Calculated properties

1. amorphous HfO2 with 6.7 OH per nm², S atom (in CH3O3S; bonded to 3 O and C) of reacted MeSO3H (split into CH3O3S (on Hf) and H (on O)), coverage 0.84 per nm²: PBEsol ΔSCF on r2SCAN+rVV10 geometries (remark: not checked against measurements; one small patch, and a learned potential made the glass; other products may be lower) ΔEB(S 2p3/2) relative to gas-phase MeSO3H (S bound to 3 O and C) -2.16 eV
2. Sc adatom on Al/Sc-terminated C15 Al2Sc(110), most stable termination, unreconstructed: RPBE (remark: the same calculation in r2SCAN missed its lab check on pure metals' adatoms; its lowest form is Sc on Al's site plus Al adatom; no saddle was resolved above the path's highest minimum; the saddle point is unconfirmed; uses lower magnetic states in which it wasn't relaxed; this ideal face wouldn't be stable in equilibrium) migration energy along [-110] 1.71 eV, activation energy Q for [-110] diffusion, formation plus migration, at exact stoichiometry and 300 °C 2.24 eV, migration energy in the [-110] direction referenced to the lowest metastable state on the path 1.27 eV
3. a-In–Ga–Zn–O with cation ratio In:Ga:Zn = 1:3:2, O atom (neighbours Ga at 1.85 Å (which has 4 O), Ga at 1.87 Å (4 O), Zn at 2.14 Å (3 O), Zn at 2.31 Å (4 O); 2.53 Å from the defect) at an O vacancy (charge 0; the missing O was bonded to 1 Ga and 3 Zn; nearest metals Zn at 1.4 Å, Ga at 1.6 Å, Zn at 2.0 Å, Zn at 2.0 Å and Ga at 3.1 Å): r2SCAN with half a core hole (remark: such values missed their lab check; a learned potential made the glass) O K-edge XANES onset shift (same atom, with defect minus without) 0.15 eV, O K-edge XAS centroid shift vs. the same atom in the defect-free structure -0.19 eV
4. a-In–Ga–Zn–O with cation ratio In:Ga:Zn = 1:1:2, Zn atom (neighbours O at 1.87, 1.91 and 1.96 Å; nearest metal Ga at 3.02 Å; 2.51 Å from the defect) at an O vacancy holding one H (charge 0; as H on metal; the missing O was bonded to 2 Ga and 1 Zn; nearest metals Ga at 1.9 Å, Zn at 2.5 Å, Ga at 2.7 Å, Zn at 3.1 Å and Zn at 3.2 Å): HSE06 on r2SCAN geometries (remark: not checked against measurements; a learned potential made the glass; the isotropic part lacks core polarization; this form is never the stable one in HSE06) ⁶⁷Zn Fermi contact coupling constant 22.1 MHz, smallest-magnitude principal value of the ⁶⁷Zn hyperfine tensor 18.9 MHz, principal ⁶⁷Zn hyperfine coupling constant of intermediate magnitude 20.3 MHz, largest-magnitude principal value of the ⁶⁷Zn hyperfine tensor 27.1 MHz
5. bare monoclinic ZrO2(-111), surface O atom (bonded to O and 3 Zr; 2.4 Å below the adsorbate-free surface's top heavy atom) beside reacted XeF2 (split into Xe (on Zr) and 2 × F (on Zr)), coverage 0.75 per nm²: PBEsol ΔSCF on r2SCAN+rVV10 geometries (remark: its lab check passed, but had no case like this; other products may be lower) O 1s binding energy (referenced to the vacuum level of the adsorbate-free surface, calibrated to one measured line) 537.25 eV, O 1s binding energy shift relative to the substrate peak 1.91 eV
6. (101)-oriented α-cristobalite SiO2 with 4.9 single surface silanol groups per square nanometer, etch step (*O)SiF3 + PF3(g) → *OPF2 + SiF4(g) (PF3 breaking the last Si-O back bond; once the site has reacted with 2 HF), A_cell = 1.63 nm²: r2SCAN+rVV10 slab HOMO energy vs. vacuum before the reaction step -8.25 eV, LUMO level of the slab before the etch step (E_vac = 0) -1.62 eV, top of the slab's occupied states relative to vacuum at the end of the step, with any evolved gas removed -7.47 eV, vacuum-aligned lowest unoccupied level of the product slab, free of gaseous products -1.49 eV
7. bare Cu(111), reaction [C4H4N]* + HfCl4 → Cl* + [C4H4N]HfCl3* at a full inhibitor layer of pyrrole (bound by pyrrole → C4H4N* + ½ H2; 4.0 per nm²), 1.48 nm² cell: optB88-vdW//r2SCAN+rVV10 (remark: not checked against measurements) ΔEr for forming the adsorbed products from the non-interacting reactants -1.90 eV
8. (113)-oriented TiSi2 surface in Fddd, No. 70, outer planes as cut: Ti/Si/Si/Si at depths of 0.0/0.2/0.8/1.0 Å, axes: 4.8 × 8.3 × 8.5 Å: optB88-vdW//rev-vdW-DF2 (remark: not checked against measurements; in this method the crystal is unstable against its neighbouring phases) surface energy per unit area 2.30 J m-2